When a 5-layer stack of WSe2 in AbA BcB CaC AbA BcB stacking (sites lettered from the bottom, anions in capitals) is calculated with r2SCAN+rVV10 (remark: not checked against measurements), the change in average atomic-site electrostatic potential from layer 1 to layer 2 (numbered from the bottom up) is -40.1 mV, the net electron transfer from layer 1 to the overlying layer 2 is 1.34 ×10¹² cm⁻², the change in average atomic-site electrostatic potential from layer 2 to layer 3 (numbered from the bottom up) is -48.6 mV, the net electron transfer from layer 2 to the overlying layer 3 is 1.44 ×10¹² cm⁻², the change in average atomic-site electrostatic potential from layer 3 to layer 4 (numbered from the bottom up) is -49.1 mV and the net electron transfer from layer 3 to the overlying layer 4 is 1.45 ×10¹² cm⁻².
We ran rev-vdW-DF2 with spin-orbit coupling on a 5-layer stack of BN in Ab Bc Cb Ba Ab stacking (sites lettered from the bottom, anions in capitals) (remark: not checked against measurements) and found that its change in average atomic-site electrostatic potential from layer 1 to layer 2 (numbered from the bottom up) is 161.0 mV, its change in average atomic-site electrostatic potential from layer 2 to layer 3 (numbered from the bottom up) is 8.1 mV, its change in average atomic-site electrostatic potential from layer 3 to layer 4 (numbered from the bottom up) is 134.8 mV and its change in average atomic-site electrostatic potential from layer 4 to layer 5 (numbered from the bottom up) is -24.2 mV.
We ran HSE06 on r2SCAN+rVV10 geometries on a 3-layer stack of InSe in AbbA BccB CbbC stacking (sites lettered from the bottom, anions in capitals) (remark: not checked against measurements) and found that its change in average atomic-site electrostatic potential from layer 1 to layer 2 (numbered from the bottom up) is 12.1 mV and its change in average atomic-site electrostatic potential from layer 2 to layer 3 (numbered from the bottom up) is -12.5 mV.
We ran optB86b-vdW on a stack of α-In2Se3-type Ga2Se3 (fourfold side down), α-In2Se3-type Ga2Se3 (fourfold side up) and α-In2Se3-type Ga2Se3 (fourfold side down) (bottom to top) in AbBcA BcAaB AbBcA stacking (sites lettered from the bottom, anions in capitals) (remark: not checked against measurements) and found that its change in average atomic-site electrostatic potential from layer 1 to layer 2 (numbered from the bottom up) is 2.9 mV and its change in average atomic-site electrostatic potential from layer 2 to layer 3 (numbered from the bottom up) is -12.9 mV.
We ran rev-vdW-DF2 with spin-orbit coupling on a stack of α-In2Se3-type In2S3 (fourfold side up), α-In2Se3-type In2S3 (fourfold side down) and α-In2Se3-type In2S3 (fourfold side up) (bottom to top) in AcBbA BcCaB CbAaC stacking (sites lettered from the bottom, anions in capitals) (remark: not checked against measurements) and found that its change in average atomic-site electrostatic potential from layer 1 to layer 2 (numbered from the bottom up) is 24.4 mV and its change in average atomic-site electrostatic potential from layer 2 to layer 3 (numbered from the bottom up) is 5.5 mV.
When 3-layer H-phase MoTe2 with the stacking sequence AbA-BaB-AbA (sites lettered from the bottom, anions in capitals) is calculated with rev-vdW-DF2 (remark: not checked against measurements), the change in average atomic-site electrostatic potential from layer 1 to layer 2 (numbered from the bottom up) is 9.6 mV and the change in average atomic-site electrostatic potential from layer 2 to layer 3 (numbered from the bottom up) is -9.6 mV.
We ran rev-vdW-DF2 with spin-orbit coupling on 3L-WS2 with AbA/BaB/AbA stacking order (sites lettered from the bottom, anions in capitals) (remark: not checked against measurements) and found that its change in average atomic-site electrostatic potential from layer 1 to layer 2 (numbered from the bottom up) is 8.0 mV and its change in average atomic-site electrostatic potential from layer 2 to layer 3 (numbered from the bottom up) is -8.0 mV.
We ran rev-vdW-DF2 on a stack of α-In2Se3 (fourfold side down), α-In2Se3 (fourfold side down) and α-In2Se3 (fourfold side up) (bottom to top) in AbBcA BaAcB AcBbA stacking (sites lettered from the bottom, anions in capitals) (remark: not checked against measurements; rough, as the gap is nearly or fully closed) and found that its change in average atomic-site electrostatic potential from layer 1 to layer 2 (numbered from the bottom up) is -759.3 mV and its change in average atomic-site electrostatic potential from layer 2 to layer 3 (numbered from the bottom up) is 86.6 mV.
When a 3-layer stack of WSi2N4 in AbBcBbA BcCaCcB AbBcBbA stacking (sites lettered from the bottom, anions in capitals) is calculated with rev-vdW-DF2 with spin-orbit coupling (remark: not checked against measurements), the change in average atomic-site electrostatic potential from layer 1 to layer 2 (numbered from the bottom up) is 137.1 mV and the change in average atomic-site electrostatic potential from layer 2 to layer 3 (numbered from the bottom up) is -137.1 mV.
When a 5-layer stack of MoS2 in AbA CaC AbA BcB CbC stacking (sites lettered from the bottom, anions in capitals) is calculated with rev-vdW-DF2 (remark: not checked against measurements), the change in average atomic-site electrostatic potential from layer 1 to layer 2 (numbered from the bottom up) is 70.1 mV, the change in average atomic-site electrostatic potential from layer 2 to layer 3 (numbered from the bottom up) is -61.8 mV, the change in average atomic-site electrostatic potential from layer 3 to layer 4 (numbered from the bottom up) is -63.3 mV and the change in average atomic-site electrostatic potential from layer 4 to layer 5 (numbered from the bottom up) is -10.3 mV.
When a 4-layer stack of MoSe2 in AbA CaC AbA BcB stacking (sites lettered from the bottom, anions in capitals) is calculated with optB86b-vdW (remark: not checked against measurements), the change in average atomic-site electrostatic potential from layer 1 to layer 2 (numbered from the bottom up) is 58.0 mV, the change in average atomic-site electrostatic potential from layer 2 to layer 3 (numbered from the bottom up) is -50.3 mV and the change in average atomic-site electrostatic potential from layer 3 to layer 4 (numbered from the bottom up) is -60.0 mV.
We ran rev-vdW-DF2 on a 5-layer stack of GaSe in AbbA BccB AbbA BccB AbbA stacking (sites lettered from the bottom, anions in capitals) (remark: not checked against measurements) and found that its change in average atomic-site electrostatic potential from layer 1 to layer 2 (numbered from the bottom up) is -13.2 mV, its change in average atomic-site electrostatic potential from layer 2 to layer 3 (numbered from the bottom up) is 27.6 mV, its change in average atomic-site electrostatic potential from layer 3 to layer 4 (numbered from the bottom up) is -27.6 mV and its change in average atomic-site electrostatic potential from layer 4 to layer 5 (numbered from the bottom up) is 13.2 mV.